DFT results

With LAK on r2SCAN geometries, we obtain for an O atom (bonded to 3 In and 1 Ga; 3.42 Å from the defect) at an O vacancy (charge +2; the missing O was bonded to 1 Ga and 3 Zn; nearest metals Zn at 2.3 Å, Zn at 2.4 Å, Zn at 2.6 Å, Ga at 3.0 Å and Zn at 3.4 Å) in amorphous InGaZnO_x (In/Ga/Zn molar ratio 2/1/3) (remark: such values missed their lab check; a learned potential made the glass) a ¹⁷O QCC (C_Q) of -2.66 MHz.

With LAK on r2SCAN geometries, we obtain for an O atom (bonded to 1 In and 3 Zn; 3.95 Å from the defect) at interstitial H (charge -1; as a hydroxyl; nearest metals Zn at 2.3 Å, Zn at 2.5 Å, Zn at 2.7 Å, In at 2.7 Å and In at 2.7 Å) in a-InZnO (In:Zn = 1:3) (remark: such values missed their lab check; a learned potential made the glass; it may ionize in a larger cell; metals trap two of the electrons, and in HSE06 such forms are almost never as stable as charge +1) a ¹⁷O QCC (C_Q) of 2.27 MHz.

With LAK on r2SCAN geometries, we obtain for an O atom (bonded to 3 In at 2.03 to 2.13 Å) (the lower in coupling of 2 such) in amorphous In-Ga-Zn oxide (In:Ga:Zn = 4:1:1) (defect-free, quenched sample 7) (remark: such values missed their lab check; a learned potential made the glass) a ¹⁷O QCC (C_Q) of 4.84 MHz.

With r2SCAN, we obtain for an O atom (neighbours In at 2.05 Å (which has 4 O), In at 2.15 Å (5 O), In at 2.25 Å (5 O), In at 2.38 Å (6 O); 2.63 Å from the defect) at an O vacancy (charge +2; the missing O was bonded to 2 In and 2 Zn; nearest metals Zn at 2.3 Å, In at 2.4 Å, In at 2.4 Å, Zn at 2.7 Å and In at 3.8 Å) in a-InZnO (In:Zn = 5:1) (remark: such values missed their lab check; a learned potential made the glass) a ¹⁷O QCC (C_Q) of -1.77 MHz and an electric-field-gradient (EFG) asymmetry η of 0.66.